First-principles data

We ran PBEsol on HSE06 geometries on the (V_Si + As_Si) complex in quartz (SiO2) in P3_221, No. 154 (charge 0, spin 1/2, about C1 symmetry, nucleus: O with 1 O at 1.33 Å, part of the defect and with the most spin) and found that its isotropic ¹⁷O hyperfine constant A_iso is -17.7 MHz, its A_dip(¹⁷O) (A∥ = A_iso + 2A_dip) is -110 MHz, its ¹⁷O quadrupolar coupling constant C_Q is 19.0 MHz and its Voronoi spin population of the atom is 0.670 electrons.
We ran PBEsol on HSE06 geometries on interstitial W in monoclinic HfO2 in P21/c (charge -3, spin 1/2, about C1 symmetry, nucleus: O with 3 Hf at 2.05 to 2.09 Å, 3.0 Å from the atom with the most spin) (remark: this charge is never the stable one) and found that its isotropic ¹⁷O hyperfine constant A_iso is -32.3 MHz, its A_dip(¹⁷O) (A∥ = A_iso + 2A_dip) is -7.32 MHz, its ¹⁷O quadrupolar coupling constant C_Q is 0.71 MHz and its Voronoi spin population of the atom is 0.080 electrons.